## amorphous InGaZnO4 of low density (5.24 g/cm³), In atom (bonded to 6 O; 3.57 Å from the defect) at interstitial H (charge -1; as a hydroxyl; nearest metals Ga at 2.5 Å, In at 2.6 Å, In at 2.8 Å, In at 2.8 Å and In at 3.1 Å)
r2SCAN meta-GGA results
remark: such values missed their lab check, which had only other elements; a learned potential made the glass; metals trap two of the electrons, and in HSE06 such forms are almost never as stable as charge +1; the sign means little, as η is near 1
QCC C_Q for In-115: 189 MHz
electric field gradient asymmetry parameter: 0.97